Simulation summary

Crystal	Case	Method	Remark	Reaction energy (each species adsorbed separately) [eV]
reaction Ru(acac)* + H* → Ru* + Hacac* on Ru(0001)	Hacac: acetylacetone (enol), acac: acetylacetonate	r²SCAN+rVV10//rev-vdW-DF2	this method puts whole depositions too far uphill	0.38